First-principles data

crystal & space group & case & functional & max. power factor/τ (T = 300 K) [×10¹⁰ W/(m K² s)] & max. power factor/τ (T = 600 K) [×10¹⁰ W/(m K² s)] & max. power factor/τ (T = 900 K) [×10¹⁰ W/(m K² s)] \\
\hline
triclinic PtSi$_{3}$P$_{2}$ & P1, No. 1 & holes & HSE06 with spin–orbit coupling & 10 & 29 & 48 \\